Simulation summary

When the etch step (*Ge)(*Si)(*SiCl)SiCl + HCl(g) → (*Si)(*SiCl)SiCl2 + *GeH (HCl breaking the Si-Ge back bond; Ge in place of one of the site's Si neighbours) on Cl/Si(100)-(2×1) with Cl-Si-Si-Cl dimers (1.18 nm² slab model) is calculated with HSE06-D3(BJ)//r2SCAN+rVV10 with a ωB97M-V cluster correction (remark: not checked against measurements), the initial-state adsorption energy Ead (negative for binding) is -0.14 eV and the ΔE (separated reactants → product) is 0.30 eV.

We ran r2SCAN+rVV10 on the etch step (*O)2Si(OH)2 + HF(g) → (*O)2SiF(OH) + H2O(g) (HF replacing OH) on amorphous SiO2 (4.1 OH/nm²) (initial Si site coordination: 4 O at 1.60/1.63/1.64/1.64 Å, A_cell = 1.45 nm²) (remark: not checked against measurements; one patch of a glass that a learned potential made; one site of one small amorphous model; the surface is metastable, as it has a lower form) and found that its binding energy of the reactant on the surface before reaction (negative if bound) is -0.62 eV, its net reaction energy including product desorption, relative to the separated reactants is -0.25 eV, its E_rxn at the best site found, isolated reactants to isolated products is -0.31 eV, its ΔE from separated reactants to adsorbed products, prior to desorption is -0.44 eV and its ΔE_des of the gaseous product is 0.19 eV.